DFT (r2SCAN) run on Gd2 Hf1 O5 (Cmcm) finished: B_0 = 148 GPa
DFT (r2SCAN) run on LiBaLaMoO6 (R3), (0001) surface finished: surface energy σ = 0.66 J/m²
DFT (r2SCAN) run on Cd10 Gd1 Na1 O8 S4 (P1) finished: G = 13 GPa, E = 38 GPa
DFT-PBEsol run on As1 Mo13 Ta1 (P4/nmm) finished: B_0 = 243 GPa
r2SCAN+rVV10 run on Ac3MgIr (Imm2) finished: G = 18 GPa, E = 47 GPa
DFT (r2SCAN) run on Be1 Ni1 Ta1 (P4/nmm) (remark: the magnetic order is undecided) finished: maximum on-site magnetic moment = 0.13 μ_B, μ_0M_s = 0.09 T, absolute value of the spin polarization at E_F = 8 %, energy gain of the FM state over the most stable alternative spin configuration = 2 meV per magnetic atom
DFT (r2SCAN) run on Al1 B1 Mg1 O4 (P21) finished: magnetic moment per atom = 0.00 μB/atom
r2SCAN+rVV10 run on B8 F32 Mg3 Mn1 (C2/m) finished: computed electronic band gap = 4.54 eV
an optimally tuned hybrid (PBE-based) run on Mg2As2O7 (C2/c) finished: optimally tuned short-range exact-exchange fraction = 32.4 %, spread of the Wannier function used for tuning = 0.85 Å²
DFT-PBEsol run on Mo2Tc2C3 (P63/mmc), (10-13) surface finished: surface energy σ = 3.52 J/m²
HSE06 with spin-orbit coupling run on ordered Sn0.025Ge0.625Si0.35 (P-4) finished: HSE06 band gap reduction due to spin-orbit coupling = 0.08 eV
hybrid DFT (HSE06) run on KCdCl3 (Pnma) finished: computed smallest direct gap = 5.23 eV
DFT (r2SCAN) run on La2Ti2O7 (P21) finished: magnetic moment per atom = 0.00 μB/atom
r2SCANh run on B16 Bi7 O48 Sc8 Tl1 (R-3) finished: computed band gap including spin-orbit coupling = 3.42 eV, mass density = 5.47 g/cm³, formation energy ΔE_cp relative to the most competing phases = 1 meV atom⁻¹
hybrid DFT (HSE06) run on pyrochlore yttrium digermanate (Fd-3m) finished: computed electronic band gap = 5.28 eV
DFT (r2SCAN) run on alpha-manganese monosulfide (Fm-3m) finished: mass density = 4.19 g/cm³, formation energy ΔE_cp relative to the most competing phases = 45 meV atom⁻¹, cohesion energy = 4.17 eV/atom; vs measured: density 4.04 g/cm³ (293 K), cohesive energy 773.7 kJ/mol (298.15 K, atomisation enthalpy at 298 K)
r2SCAN+rVV10 run on vanadium dioxide fluoride(010) surface (P21/c) finished: surface energy σ = 0.40 J/m²
hybrid DFT (HSE06) run on K2 S16 W7 (Pc) finished: computed smallest direct gap = 2.32 eV
HSE06+MBD-FI run on Al1 S3 Si1 (R-3), scheme: MBD-FI, parts: layers finished: HSE06+MBD-FI exfoliation energy = 13.6 meV/Å²
DFT (r2SCAN) run on Er1 Hf1 N2 (I41/amd), neutral N monovacancy (V_{N}), N-rich finished: E_form = 4.35 eV
r2SCAN+rVV10 run on α-tetraphosphorus heptasulfide finished: G = 6 GPa, E = 16 GPa
DFT (r2SCAN) run on C3 Hf2 Zr2 (C2/m) finished: G = 135 GPa, E = 325 GPa
DFT (r2SCAN) run on Ag5 Ga6 O12 (P21/m), neutral O monovacancy (V_{O}), O-rich finished: E_form = 0.28 eV
DFT (r2SCAN) run on SrNb2O3 (I4/mmm) finished: E_f = -2.51 eV/atom